1. atomic Al adsorbed on Al/Co-terminated CoAl(110) precovered with 14.3 Al per nm², cell cross-section 0.91 nm^2: optB88-vdW//rev-vdW-DF2 (remark: the same calculation in rev-vdW-DF2 missed its lab check on clean surfaces) formation energy with respect to Al(s) 0.11 eV, adsorption energy penalty vs. the clean surface (positive = weaker binding) 0.71 eV
2. Ru(0001) surface with a (2×2) overlayer of O in hcp hollows at 0.25 ML coverage, band of the antisymmetric Ti-O stretch of O bonded to three Ru and Ti (mixed with the Ru-O stretch of O bonded to three Ru and Ti; one mode per cell) at the reacting site after the step TiCl4 → TiCl3* + Cl*, supercell cross-section 1.0 nm²: PBEsol (remark: not checked against measurements; the product may have lower forms) infrared intensity I_⊥ (per cell, field perpendicular to the surface plane) 8.6 km/mol
3. CoSi2 (Fm-3m), interstitial Re next to a vacancy of Co, in a hole beside the vacant site: RPBE (remark: not checked against measurements) E_f − E_f(Re_Co) -0.07 eV, relative formation energy of Re (most stable site = 0) under extreme Co-rich conditions, at which a native defect forms at no energy cost 1.02 eV, relative formation energy of Re (most stable site = 0) under extreme Si-rich conditions, at which a native defect forms at no energy cost 0.07 eV, defect formation energy relative to the lowest-energy Re site, with chemical potentials halfway between their extremes 0.52 eV
4. polar Pca2₁ phase of Hf0.5Zr0.5O2 with 3.12 cat.% Ba and 3.12 cat.% W, stress-free, Hf15Zr15BaWO64 SQS supercell, one configuration: LDA (remark: not checked against measurements) direction-averaged optical permittivity 5.41
5. hydroxylated α-cristobalite SiO2(101) (single silanols, 4.9 OH/nm²), gain peak (mostly the antisymmetric C-H stretch of CH3 bonded to Al) in the infrared difference spectrum (after less before, reacting groups only, field normal to the surface, 20 cm-1 line width) of the step O-SiMe3* + AlMe3 → O-AlMe2* + SiMe4 (earlier: SiMe3(NMe2) binds at O-H and loses NMe2 as HNMe2), supercell cross-section 1.6 nm²: r2SCAN+rVV10 (remark: such values missed their lab check in r2SCAN+rVV10; the product may have lower forms) harmonic vibrational wavenumber ν̃ 3055 cm^-1
6. reaction Si2H6* → SiH3SiH2* + H* on Si-terminated NbSi2(10-12) precovered with 7.8 CH3 per nm², cell cross-section 1.53 nm^2: r2SCAN+rVV10//rev-vdW-DF2 (remark: the same calculation in rev-vdW-DF2 missed its lab check on clean surfaces' barriers; the surface itself rearranges; the layer rearranges into a higher form than its reference, and a lower one may exist; may include a further rebuilding of the surface; only an estimate, as no saddle converged) reverse barrier height, E_b,rev, from products at infinite separation on the surface 0.89 eV
7. Si–Si bond cleavage in SiF3-Si(SiH3)(GeH3)2 (SiGe cluster model) by H2O in aqueous solution, neat H₂O, associative path, 3 added explicit H₂O: LC-ωPBE-D3(BJ)/SMD//B3LYP-D4 (remark: this method missed its lab check) G_rel of the reactant complex (RC) at 25 °C, with the infinitely separated reactants set to zero 26.9 kJ/mol, activation free energy ΔG‡ from the isolated reactants to TS1 at 25 °C (H transfer with formation of the Si-O bond) 58.7 kJ/mol, free energy of the adduct intermediate relative to the isolated reactants at 25 °C 5.8 kJ/mol, second transition-state free energy at 25 °C for silicon–silicon bond cleavage with 2 hydrogen transfers, referenced to infinitely separated reactants 91.8 kJ/mol, Gibbs free energy of the product complex relative to the separated reactants at 25 °C -67.2 kJ/mol
8. amorphous gallium-zinc oxide (1:5 Ga:Zn), Zn atom (bonded to 4 O; 2.63 Å from the defect) at interstitial H (charge -1; as a hydroxyl; nearest metals Ga at 2.2 Å, Ga at 2.5 Å, Zn at 2.6 Å, Zn at 2.6 Å and Zn at 2.9 Å): HSE06 on r2SCAN geometries (remark: such values missed their lab check; a learned potential made the glass; it may ionize in a larger cell; metals trap two of the electrons, and in HSE06 such forms are almost never as stable as charge +1) QCC C_Q for Zn-67 7.3 MHz
9. monoclinic HfO2, defect pair of tungsten at the hafnium position and a vacancy on the oxygen sublattice (W_Hf–V_O), charge 0, spin 1, on the O site with 4 Hf at a mean 2.20 Å, about C1 symmetry, nucleus: Hf with 6 O at 2.01 to 2.27 Å, 3.32 Å from the atom with the most spin: PBEsol on HSE06 geometries (remark: hardly checked against measurements for such a metal; the isotropic part lacks core polarization) A_iso(¹⁷⁷Hf) -7.09 MHz, ¹⁷⁷Hf anisotropic hyperfine parameter b (A∥ = a + 2b) -0.65 MHz
10. antipolar orthorhombic (Pbca) ZrO2 with Ca on 6.25% of the cation sites and Ta on 12.5% of the cation sites, stress-free, one quasi-random Zr26Ta4Ca2O64 cell: r2SCAN (remark: not checked against measurements) E − E_Pca2_1 -6.0 meV per formula unit
11. Si30B8O72 glass (a borosilicate with cation ratio B:Si = 4:15), one H2O molecule, at the bottleneck of one simulation cell, centered 2.09 Å from the nearest atom of the unperturbed glass, shortest guest–host contact H···O 1.78 Å: r2SCAN on r2SCAN+rVV10 geometries (remark: not checked against measurements; the glass is a bond-switching model; what the saddle joins is unconfirmed; the barrier is only a lower bound for its path; a lower path may be missing) permeation activation energy E_P (maximum along the most favorable pathway through the glass, measured from the free gas) 0.32 eV, overall diffusion barrier along the optimal minimum-energy path (MEP) through the glass, referenced to the lowest-energy site 0.69 eV
12. HfCp2Cl adsorbed on Hf/N-terminated HfN(100): RPBE//rev-vdW-DF2 (remark: the same calculation in rev-vdW-DF2 missed its lab check) formation energy relative to Hf(s), CH4(g), HCl(g) and H2(g) 10.13 eV
13. aqueous conversion of [Sn(C2H4NO2)2(OH)2] (distorted octahedral, singlet, ligand bound by 2 amine N and 2 carboxyl O) to [Sn(C2H4NO2)(C2H5NO2)(OH)3] (octahedral, singlet, ligand bound by 1 amine N and 2 carboxyl O, protonated at amine N), balanced by liquid water; ligand, in any protonation state: glycinate: r2SCAN-D4/SMD//B3LYP-D4 with no outer waters (remark: not checked against measurements) standard Gibbs free energy change at 25 °C 20.3 kJ/mol
14. hydroxylated α-Al2O3(0001) surface bearing 15.3 bridging OH per nm², reaction O-H* + YCp3 → O-Y(C5H5)2* + CpH (first ligand exchange), slab area 1.37 nm² per cell: HSE06-D3(BJ)//r2SCAN+rVV10 (remark: r2SCAN+rVV10 missed its lab check on barriers) energy barrier relative to the adsorbed reactants 1.09 eV, transition-state energy relative to the separated reactants -0.13 eV, activation barrier for the reverse reaction, starting from the adsorbed products 1.26 eV, overall energy barrier including desorption (largest rise from any state to a subsequent one) 1.09 eV
15. InGaZnO4 with an amorphous structure, reaction In-O + HF → In-F + H-O of one molecule with one In-O bond, at one 2.2 Å bond picked for a low transition state, with the attacked In bonded to 5 O, and the leaving O to 2 Zn and 2 In at angles of 103°, 104° and 105° to the bond, in the product: r2SCAN+rVV10 (remark: a learned potential made the glass; other bonds change too; the molecule falls apart with no barrier) attacked-In Bader charge 1.95 e, net Bader charge on the departing O -1.26 e, Bader effective charge of the F atom originating from the molecule -0.80 e, net Bader charge on the transferring H 0.63 e
16. MoC (P-6m2), Ga impurity, element-rich limits at μ_i = μ_i(pure element) or where a vacancy formation energy reaches zero, other compounds neglected: PBEsol on r2SCAN geometries (remark: not checked against measurements) equilibrium activation energy for diffusion by the interstitial mechanism, relative to its most stable site (Mo-rich limit) 4.05 eV, equilibrium activation energy for diffusion by the interstitial mechanism, relative to its most stable site (C-rich limit) 4.50 eV
17. amorphous gallium-zinc oxide (5:1 Ga:Zn), 12 non-hydroxyl O atoms (those within 4 Å of the defect) at interstitial H (charge -1; as a hydroxyl; nearest metals Zn at 2.5 Å, Ga at 2.5 Å, Zn at 2.6 Å, Ga at 2.8 Å and Ga at 3.0 Å): r2SCAN (remark: not checked against measurements; a learned potential made the glass; metals trap two of the electrons; without the cell's charged background, about 0.2 eV higher per unit of positive charge) average initial-state O 1s core-level binding energy shift relative to the same atoms in the defect-free structure -0.01 eV
18. clean Ir(111), ordered monolayer of the alcohol C18H38O (R-OH → RO* + ½ H2, R = octadecyl), Γ = 4.49 molecules nm⁻², 2/cell: rev-vdW-DF2 (remark: this kind of calculation missed its lab check) d_SAM (top uncoated-surface atom to top adsorbate atom, excl. H) 19.5 angstrom
19. bcc Ta Σ3 (111)[1-10] symmetric tilt grain boundary containing O solute, lowest-energy interstitial site, one solute atom per 0.76 nm²: r2SCAN (remark: this method missed its lab check) segregation energy relative to an interstitial site in bulk Ta (negative = favorable segregation) -0.60 eV
20. clean Co(0001), ordered monolayer of the phosphonic acid C12H11O3P (R-PO(OH)2 → RPO3H* + ½ H2, R = biphenyl-4-yl), Γ = 4.76 molecules nm⁻², 2/cell: BEEF-vdW on rev-vdW-DF2 geometries (remark: not checked against measurements; uncertain by about 0.2 μB) FM slab spin moment difference, coated minus uncoated -0.1 μB per molecule
21. amorphous In-Ga-Zn-O (In:Ga:Zn = 1:3:2), Zn atom (bonded to 3 O; to 4 O without the defect; 1.84 Å from the defect) at an O vacancy (charge 0; the missing O was bonded to 1 In and 2 Zn; nearest metals Zn at 1.8 Å, In at 1.8 Å, Zn at 1.8 Å, In at 3.4 Å and In at 3.4 Å): LAK on r2SCAN geometries (remark: such values missed their lab check; a learned potential made the glass) QCC C_Q for Zn-67 14.4 MHz
22. baddeleyite (ZrO2), defect pair of gallium at the zirconium position and fluorine in an interstitial position (Ga_Zr–F_i), charge -1, spin 1/2, about C1 symmetry, nucleus: F with 3 Zr at 2.15 to 2.68 Å and 3 O at 2.38 to 2.45 Å, part of the defect, 2.38 Å from the atom with the most spin: PBEsol on HSE06 geometries (remark: this charge is never the stable one; in a test radical the isotropic part was over 25% off the all-electron value) ¹⁹F isotropic hfc constant -5.95 MHz, ¹⁹F dipolar hyperfine coupling T (A∥ = A_iso + 2T) -3.84 MHz
23. wurtzite AlN (P63mc), Si on Al's site next to interstitial N, charge +1, Cs symmetry: RPBE at r2SCAN's lattice length of the defect's N-N bond 1.371 angstrom, interatomic distance d_Si–N from the defect Si, averaged over 4 adjacent N atoms 1.744 angstrom
24. gas-phase dissociative ionization e⁻ + AsMe2(OtBu) → AsMe(OtBu)⁺ + CH3 + 2 e⁻: ωB97M-V//ωB97X-D3(BJ) (remark: not checked against measurements) thermochemical threshold at 0 K 9.67 eV
25. VN (P-6m2), chlorine in an interstitial position (Cl_i), Cl pushes one N aside and takes its lattice position, Cl2 atmosphere at 1 bar, barring compound formation: r2SCAN+rVV10 on rescaled r2SCAN geometries (remark: not checked against measurements; the lowest interstitial has a host atom off its site, which may take a high barrier to reach; in the undisturbed crystal it would dissolve less, bind to vacancies much more strongly and perhaps move faster; the small cell strains the interstitial, raising its energy) log10 of the equilibrium concentration of dissolved Cl in atoms per host atom at 100 °C -121.0, log10 of the equilibrium concentration of dissolved Cl in atoms per host atom at 400 °C -69.2, log10 of the equilibrium concentration of dissolved Cl in atoms per host atom at 800 °C -45.1
26. Cu (Fm-3m), cleavage through a sheet of Ti on Cu sites in the (100) plane, 3.92 Ti per nm² or 1 per 4 primitive cells of the plane, neutral cell, cut between atomic planes 1.79 Å apart: RPBE on rescaled r2SCAN geometries (remark: not checked against measurements) change in rigid work of separation per Ti atom relative to the pure crystal 0.49 eV, maximum traction under rigid separation (estimated at the r2SCAN peak-traction opening) 19.0 GPa, estimated change in peak cohesive stress (σ_max − σ_max,pure)/σ_max,pure at the r2SCAN peak-traction opening 4.4 %
27. bare (110) surface of NiAl, ordered monolayer of the phosphonic acid C10H6F17O3P (R-PO(OH)2 → RPO3H* + ½ H2, R = 1H,1H,2H,2H-perfluorodecyl): optB88-vdW on rev-vdW-DF2 geometries (remark: this kind of calculation missed its lab check) molecular areal density of lowest energy per molecule (candidates 2.47, 2.89 and 3.46) 2.89 molecules/nm²
28. SiH2CH3 adsorbed on Si-terminated IrSi(011) (axes b < a < c) precovered with 7.6 Si per nm², cell cross-section 1.57 nm^2: rev-vdW-DF2 sum of net atomic Bader charges over the adsorbate 0.19 e, ΔΦ (after minus before adsorption) -0.15 eV, highest harmonic vibrational frequency of the adsorbate 3018 cm^-1
29. Zr (P63/mmc), under (0001)[2-1-10] shear, all other stress components relaxed: r2SCAN change in volume when sheared to 1.4% strain 0.0 %, change in volume when sheared to 3.5% strain -0.1 %, change in volume when sheared to 7% strain -0.2 %, change in volume when sheared to 10.5% strain -0.4 %, change in volume when sheared to 14% strain -0.6 %, change in volume when sheared to 15.8% strain -0.8 %
30. gas-phase dissociation YH(OiPr)2⁻ → Y(OiPr)2 + H⁻: ωB97M-V//ωB97X-D3(BJ) (remark: not checked against measurements) ΔE of dissociation at 0 K 2.72 eV
31. amorphous In-Ga-Zn-O (In:Ga:Zn = 4:1:1), H atom (of a hydroxyl; nearest O at 0.968 and 2.10 Å; its O has Zn at 1.98 Å (which has 4 O), In at 2.17 Å (6 O)) at interstitial H (charge -1; as a hydroxyl; nearest metals Zn at 2.4 Å, In at 2.7 Å, In at 3.1 Å, Ga at 3.1 Å and Ga at 3.2 Å): r2SCAN (remark: such values missed their lab check, which had only other elements; a learned potential made the glass; it may ionize in a larger cell; metals trap two of the electrons, and in HSE06 such forms are almost never as stable as charge +1; includes a lasting rearrangement of the glass) ²H quadrupole coupling constant C_Q 0.298 MHz, quadrupolar asymmetry 0.04
32. MoP (P-6m2), free-standing (10-10) slab, 1.12 nm thick,, 8 atomic layers thick, inequivalent surfaces, P-terminated top covered by an ordered oxygen overlayer at 9.7 atoms nm⁻²: r2SCAN relaxed d_1,2 (top layer = 1) 0.937 angstrom, relaxed d_2,3 (top layer = 1) 1.843 angstrom, relaxed d_3,4 (top layer = 1) 0.908 angstrom